DFT results

Within BEEF-vdW on rev-vdW-DF2 geometries, an ordered monolayer of the thiol C12H10S (R-SH → RS* + ½ H2, R = biphenyl-4-yl) on clean iridium (111) surface (surface density 3.93 molecules per nm², 2 in each cell) (remark: not checked against measurements; a thicker slab probably binds a little more strongly) is found to have a ΔE_rxn per molecule (vs uncoated surface + gas, negative if favourable) of -1.65 eV.